Computed values

## monoclinic scandium hafnium zirconium chloride ScHfZrCl₇ [C2, #5]
r2SCAN+rVV10 results
D_calc: 3.86 g/cm³
decomposition energy (negative if stable): 22 meV per atom
E_coh: 4.77 eV per atom

## monoclinic potassium silver gold antimonide K₃AgAu₂Sb₂ [C2/m, #12]
r2SCAN results
D_calc: 5.83 g/cm³
decomposition energy (negative if stable): -5 meV per atom
E_coh: 2.69 eV per atom

## orthorhombic VLiSiO₅ [Cmme, #67]
r2SCAN+U results
D_calc: 3.11 g/cm³
decomposition energy (negative if stable): 63 meV per atom

## monoclinic Sc₂ClF₅ [C2/m, #12]
r2SCAN+rVV10 results
D_calc: 2.92 g/cm³
E_coh: 5.69 eV per atom

## rhombohedral potassium ruthenium oxide KRuO₃ [R3̄, #148]
r2SCAN results
D_calc: 4.30 g/cm³
E_coh: 4.48 eV per atom

## tetragonal calcium titanium trioxide (CaTiO₃) [P4mm, #99]
r2SCAN results
D_calc: 3.85 g/cm³
E_coh: 6.45 eV per atom
experiment: CaTiO3 (orthorhombic, Pnma): density = 4.1 g/cm³

## tetragonal manganese aluminum silicide Mn₄Al₃Si₅ [P4mm, #99]
PBEsol results
D_calc: 5.19 g/cm³
electronic DOS g(E_F): 0.47 per eV per atom

## Cs2SiF6 [P63mc]
r2SCAN results
D_calc: 4.10 g/cm³
decomposition energy (negative if stable): 8 meV per atom
E_coh: 4.65 eV per atom

## trigonal mercury hafnium selenide HgHfSe₂ [P3̄m1, #164]
r2SCAN+rVV10 results
D_calc: 8.47 g/cm³
decomposition energy (negative if stable): 29 meV per atom
E_coh: 4.34 eV per atom

## K2P4O11 [C2]
r2SCAN results
D_calc: 2.23 g/cm³
decomposition energy (negative if stable): 7 meV per atom
E_coh: 5.02 eV per atom

## Nb3V3RhGa [R3]
PBE results
D_calc: 8.09 g/cm³
decomposition energy (negative if stable): 55 meV per atom
E_coh: 5.91 eV per atom
electronic DOS g(E_F): 1.17 per eV per atom

## triclinic yttrium hafnium oxide Y₄Hf₃O₁₂ [P1̄, #2]
r2SCAN results
D_calc: 7.20 g/cm³
decomposition energy (negative if stable): -16 meV per atom
E_coh: 7.54 eV per atom

## FeSb2 [I4/mcm]
r2SCAN results
D_calc: 8.08 g/cm³
decomposition energy (negative if stable): 247 meV per atom
E_coh: 3.00 eV per atom
electronic DOS g(E_F): 0.44 per eV per atom
experiment: FeSb2 (loellingite, Pnnm): density = 8.154 g/cm³ (298 K)

## tetragonal niobium iridium gallium arsenide Nb₂Ir₂GaAs [I4̄2d, #122]
r2SCAN results
D_calc: 11.03 g/cm³
E_coh: 6.18 eV per atom

## Li2CaHfF8 [I-4]
PBE results
D_calc: 4.49 g/cm³
decomposition energy (negative if stable): 1 meV per atom
E_coh: 5.30 eV per atom

## orthorhombic lithium zinc oxide Li₂ZnO₂ [Pna2₁, #33]
r2SCAN results
D_calc: 3.98 g/cm³
decomposition energy (negative if stable): 53 meV per atom
E_coh: 3.87 eV per atom

## tetragonal Fe-Co-Ir compound Fe₂CoIr [P4/mmm, #123]
r2SCAN+rVV10 results
D_calc: 12.13 g/cm³
decomposition energy (negative if stable): 24 meV per atom
E_coh: 5.79 eV per atom
electronic DOS g(E_F): 0.66 per eV per atom

## rhombohedral Cs₃Sb₂Te₃ [R3, #146]
r2SCAN+rVV10 results
D_calc: 4.38 g/cm³
decomposition energy (negative if stable): 75 meV per atom
E_coh: 2.71 eV per atom

## rhombohedral cadmium diiodide (CdI₂) [R3m, #160]
r2SCAN+rVV10 results
D_calc: 5.65 g/cm³
decomposition energy (negative if stable): -80 meV per atom
E_coh: 2.12 eV per atom
experiment: CdI2 (phase not stated): cohesive energy = 1.77 eV per atom; CdI2 (α): density = 5.67 g/cm³

## monoclinic K₂Cu(SO₄)₂·2H₂O [P2₁/c, #14]
r2SCAN+rVV10 results
D_calc: 2.82 g/cm³
decomposition energy (negative if stable): 11 meV per atom
E_coh: 4.15 eV per atom

## cubic Sc-Ru-Cu compound Sc₂RuCu [Fm3̄m, #225]
r2SCAN results
D_calc: 6.39 g/cm³
decomposition energy (negative if stable): 15 meV per atom
E_coh: 5.04 eV per atom
electronic DOS g(E_F): 0.56 per eV per atom

## hexagonal Th-Pd-Al compound ThPdAl [P6̄2m, #189]
r2SCAN results
D_calc: 9.46 g/cm³
E_coh: 5.37 eV per atom
electronic DOS g(E_F): 0.447 per eV per atom

## RbP2N3F2 [P31m]
r2SCAN results
D_calc: 3.29 g/cm³
decomposition energy (negative if stable): -30 meV per atom
E_coh: 4.47 eV per atom

## orthorhombic Mn-Ru-Os compound MnRuOs₃ [Cmcm, #63]
r2SCAN results
D_calc: 17.72 g/cm³
decomposition energy (negative if stable): 52 meV per atom
E_coh: 6.77 eV per atom
electronic DOS g(E_F): 0.60 per eV per atom

## trigonal Ba₃H₄Cl [P3̄1m, #162]
r2SCAN+rVV10 results
D_calc: 4.02 g/cm³
decomposition energy (negative if stable): 26 meV per atom
E_coh: 3.24 eV per atom
electronic DOS g(E_F): 0.27 per eV per atom

## Mn9Al [Pmc21]
r2SCAN results
D_calc: 5.94 g/cm³
decomposition energy (negative if stable): 52 meV per atom
E_coh: 3.28 eV per atom
electronic DOS g(E_F): 0.60 per eV per atom

## triclinic gallium chromium vanadium oxide GaCrV₂O₆ [P1, #1]
r2SCAN+U results
D_calc: 5.32 g/cm³

## tetragonal manganese vanadium fluoride Mn₂VF₆ [P4₂/mnm, #136]
r2SCAN+U results
D_calc: 3.91 g/cm³

## Ag5AsSe4I2 [Amm2]
r2SCAN+rVV10 results
D_calc: 6.27 g/cm³
decomposition energy (negative if stable): 28 meV per atom
E_coh: 2.86 eV per atom

## tetragonal strontium cobalt germanide SrCo₂Ge₂ [I4/mmm, #139]
r2SCAN results
D_calc: 6.68 g/cm³

## orthorhombic Ca-In compound Ca₂In [Pnma, #62]
PBE results
D_calc: 3.33 g/cm³
E_coh: 2.42 eV per atom
electronic DOS g(E_F): 0.78 per eV per atom

## trigonal potassium sodium oxide KNa₅O₃ [P3m1, #156]
r2SCAN+rVV10 results
D_calc: 2.44 g/cm³
decomposition energy (negative if stable): 38 meV per atom
E_coh: 3.00 eV per atom